| formula | space group | case | theory | result |
|---|---|---|---|---|
| (110) PtAg2Cu3 surface | Pmmm, orthorhombic | film 6.6 angstroms in thickness | GGA-PBEsol | N(E) within ~0.2 eV of EF 0.343 states/eV per atom |
| HfZr2NbN4 | P2/m, monoclinic | Cl incorporated on the N sublattice (ClN) (next to 2 Hf, 1 Nb and 3 Zr), 1-in-16 replacement | OFR2 | N(E) within ~0.4 eV of EF 0.332 states/eV per atom |
| CaY2Cu | P4/mmm | - | r²SCAN | N(E) within ~0.2 eV of EF 0.945 states/eV per atom; average Fermi velocity 2.923 10⁵ m/s |
| (001) Ti3Ni2Si4 surface | C2/m, monoclinic | film 6.8 angstroms in thickness | GGA-PBEsol | N(E) within ~0.2 eV of EF 0.813 states/eV per atom |